First-principles data

W2Mo2SSe7 (P3m1), under biaxial strain of +1.5% in the (0001) plane; HSE06@PBE; calculated direct band gap 1.027 eV
ordered InTe0.5S0.5 (Ima2), under biaxial strain of +2.4% in the (001) plane, other dimensions fixed; rev-vdW-DF2 (remark: doubtful: the gap is so narrow that the bands may be crossed or inverted); calculated direct band gap 0.132 eV
In6AlSb7 (R3m), -2% strain applied along the [0001] axis; PBEsol+D3 (remark: doubtful: the gap is so narrow that the bands may be crossed or inverted); calculated direct band gap 0.103 eV
CaZrNb2O8 (I-4m2), +3% [110]/[001] shear strain; mBJ; calculated direct band gap 4.111 eV
GaSbO4 (C2/m); GW (G0W0@r2SCAN); calculated direct band gap 3.929 eV
Rb3TaTe4 (I-43m); GGA-PBEsol; calculated direct band gap 1.296 eV
MgHg2Zn3Te6 (Pmm2), at 1 GPa; HSE; calculated direct band gap 1.397 eV; m_h* (harmonic average over directions) 0.252 mₑ
Pt5S8Se2 (P-3m1); HSE06+D3; calculated direct band gap 1.567 eV
AsOF (P2_1); HSE06+D3(BJ); calculated direct band gap 5.648 eV
C8H6F3NO (P-1), at 1.5 gigapascals; TASK; calculated direct band gap 4.023 eV
C10H8Br2I2N2Pd (P-1); HSE; calculated direct band gap 2.924 eV
PtSn4S8Se2 (P3m1); r²SCAN; calculated direct band gap 1.450 eV